First-principles data

- hexagonal HfBe2 in P6/mmm: DFT (PBEsol) lowest ω_opt(Γ) (< 0 if imaginary) 369.6 cm^-1
- rhombohedral ordered Ga0.5Al0.5As0.75Sb0.25 in R3m: HSE06 hybrid DFT calculated bandgap energy 0.74 eV
- Sn4SiGe3 in R3m, -1.5% uniaxial strain along [0001]: MACE-MPA-0 (machine-learned potential) volume 28.4 Å^3/atom
- trigonal V2HfSSe5 in P3m1, lattice fixed to that of HfZr2SSe5: r2SCAN+D3(BJ) magnetic moment 0.24 μB per atom
- tetragonal AgPd2Sb in P4/mmm: PET-OMat-S (machine-learned potential) (remark: doubtful: it relaxed to a cell whose proportions differ from the given one's by over 8%) E_form -0.26 eV per atom
- tetragonal ZnAg2SiTe4 in I-4: r2SCAN meta-GGA bulk modulus 48 GPa
- orthorhombic ordered W0.5Mo0.5IrCo2 in Amm2, -0.5% (001) biaxial strain: DFT (PBEsol) maximum distance from Ir to its first-shell neighbors 2.692 Å, strain component in the direction normal to (001) 0.382 %
- tetragonal Ir2SrP2 in I4/mmm, +1.5% [110] uniaxial strain: HSE06 hybrid DFT calculated bandgap energy 0.00 eV